At the r2SCAN level, Ti3BN (Pnma) shows a formation energy of -1.22 eV/atom. At the HSE06 level, cubic Ge3O12Sb4 (#220) shows a calculated least direct gap of 4.92 eV, a calculated band gap with spin-orbit coupling of 4.87 eV, a density of 4.95 g/cm³ and an energy above competing phases of -7 meV/atom. According to r2SCAN, trigonal AuGa2Mg (#164) has a formation energy of -0.19 eV/atom. According to r2SCAN, orthorhombic CaLaPd2 (#26) has a formation energy of -0.78 eV/atom. At the r2SCAN+rVV10 level, the (1 1 1) facet of orthorhombic Hg2K2Pd (#64) shows a work function of 2.29 eV. At the r2SCAN+U ΔSCF, scaled to measurement level, Rb3GdSc2O6 (C2/m) shows an estimated energy of Ce³⁺'s lowest 4f-5d absorption of 1.96 eV. At the r2SCAN level, cubic GaIrOsTi (#216) shows a volume of 14.1 Å³/atom. At the r2SCAN level, Ca4Cd3ZnHf8O24 (P-1) shows a shear modulus of 57 GPa and a Young's modulus of 151 GPa. According to RPBE, the (0 0 1) facet of monoclinic Au3Pt10Zn3 (#12) (remark: on (001), nearest to Pt) has a barrier to splitting gaseous H2 in RPBE of 0.17 eV and an energy of H2's fragments side by side in RPBE of -0.11 eV. According to r2SCAN, Nd2WO6 (I41/acd) (remark: 4f moments left out) has a magnetic moment of 0.00 μB/atom. According to r2SCAN, monoclinic AlO6Pd2 (#10) has a formation energy of -1.13 eV/atom. At the r2SCAN level, L12 FePt3 shows a bulk modulus of 250 GPa. According to r2SCANh, triclinic As23BeMg11SbSi12 (#1) has a formation energy of -0.40 eV/atom. At the r2SCAN level, hexagonal BeLiSb (#186) shows a shear modulus of 51 GPa and a Young's modulus of 118 GPa. At the r2SCAN level, the (0001) facet of quartz-type germanium(IV) oxide shows an ionization potential of 8.71 eV. At the r2SCAN level, TiFe5Al2 (P4/mmm) shows a volume of 12.5 Å³/atom. At the r2SCAN+rVV10 level, In4HfSe2S6 (R3m) shows a bulk modulus of 56 GPa. At the HSEsol level, Ag2ZrSiO5 (Pnma) shows a volume of 12.4 Å³/atom. At the r2SCAN+rVV10 level, orthorhombic BaO8Sr3 (#65) shows a bulk modulus of 88 GPa. According to r2SCAN+U+rVV10, the (1 0 4) facet of tetragonal Cu(NO3)2 (copper dinitrate) (#92) has a surface energy of 0.17 J/m2. According to r2SCAN, monoclinic Al3Gd4O16Ta2Tl (#14) has a mean surface energy of the equilibrium shape of 0.45 J/m², a share of the equilibrium shape on its main form of face of 79 %, a flatness of the equilibrium shape of 6.88, an elongation of the equilibrium shape of 1.02, a sphericity of the equilibrium shape of 0.52 and a formation energy of a 5 nm particle of -3.248 eV per atom. According to r2SCAN, trigonal Bi2Mg6O9 (#147) has a magnetic moment of 0.00 μB/atom. According to r2SCAN, tetragonal diplatinum silicide has a density of 15.00 g/cm³, an energy above competing phases of -72 meV/atom, a cohesive energy of 6.09 eV/atom and a states at Fermi level of 0.23 per eV per atom. Experiment gives Pt2Si (I4/mmm) a density of 16.268 g/cm³ (X-ray). At the r2SCAN level, tetragonal B2Nb2Ru5Si (#127) shows a magnetic moment of 0.00 μB/atom.